DFT results

| formula | symmetry | case | method | remark | isotropic ¹¹⁵In hyperfine coupling a [MHz] | axial ¹¹⁵In hyperfine coupling b (A∥ = a + 2b) [MHz] |
|---|---|---|---|---|---|---|
| zinc-blende indium phosphide | - | N replacing P complexed with a P-on-In antisite defect, charge +1, spin 1/2, about C3v symmetry, nucleus: In with 1 N at 2.21 Å and 3 P at 2.56 to 2.58 Å, 2.21 Å from the atom with the most spin, mean of 3 alike | r2SCAN on HSE06 geometries | this charge is never the stable one; the isotropic part lacks core polarization; in a test radical the isotropic part was over 25% off the all-electron value | -148 | -4.60 |
| bixbyite In2O3 | Ia-3 | Co on In's site, charge -1, spin 3/2, on the In site with 6 O at a mean 2.19 Å, about C2 symmetry, nucleus: In with 6 O at 2.15 to 2.21 Å, 3.33 Å from the atom with the most spin, mean of 2 alike | DD-PBE0 on HSE06 geometries | the isotropic part lacks core polarization | -7.00 | 0.32 |